CHCO* dissociation into CH* and CO* on Ru(0001)
functional: rev-vdW-DF2
remark: this method missed its lab check
activation barrier from the adsorbed reactant: 0.36 eV

loss of one H atom from adsorbed CH3O to the Mo(111) surface, leaving HCHO* and H*
functional: r2SCAN+rVV10//rev-vdW-DF2
remark: the same calculation in rev-vdW-DF2 missed its lab check
activation barrier from the adsorbed reactant: 0.67 eV